DFT results

Task: estimate the r2SCAN molecular dynamics result for the recoil ejection of W from the surface of clean W(110) + 10.6 H/nm² (outward kick perpendicular to the surface on the W atom (10 W-W plus 3 W-H surface bonds, 1.06 Å below the top atom), 0.85 nm² supercell at 0 K, one trajectory after 11.64 eV recoil).
Answer: atomic-sphere magnetic moment of the W at t = 16.19 fs 0.00 μB, atomic-sphere magnetic moment of the W at t = 31.59 fs 1.51 μB, atomic-sphere magnetic moment of the W at t = 48.81 fs 2.19 μB, atomic-sphere magnetic moment of the W at t = 70.35 fs 2.71 μB, atomic-sphere magnetic moment of the W at t = 94.55 fs 3.87 μB and atomic-sphere magnetic moment of the W at t = 125.14 fs 4.17 μB